Computed values

InGaZnO₄ (amorphous, quench rate = 270 K/ps), O atom (bonded to 1 In, 1 Ga and 1 Zn; 3.67 Å from the defect) at an O vacancy holding one H (charge +1; as H on metal; the missing O was bonded to 2 In and 2 Zn; nearest metals In at 1.9 Å, In at 2.4 Å, Zn at 2.8 Å, Zn at 2.8 Å and Zn at 3.0 Å); r²SCAN (remark: not checked against measurements; a learned potential made the glass; without the cell's charged background, about 0.2 eV higher per unit of positive charge; with the core hole its sign may differ); initial-state O 1s core-level binding energy shift relative to the O average in the defect-free film: 0.35 eV; initial-state oxygen 1s core-electron binding energy minus that of the same atom without the defect: 0.37 eV